{"formula": "rock salt lanthanum monophosphide", "sg": "No. 225", "xc": "r2SCAN", "shear modulus (Hill average) [GPa]": 47.94, "Young's modulus (Hill average) [GPa]": 118.9, "elastic constant C11 [GPa]": 169.2, "elastic constant C12 [GPa]": 30.02, "elastic constant C44 [GPa]": 37.20, "Poisson's ratio (Hill average)": 0.241}
{"formula": "ordered Sn0.75Ge0.25Se", "sg": "No. 8", "xc": "LC-ωPBE", "calculated band gap [eV]": 4.9}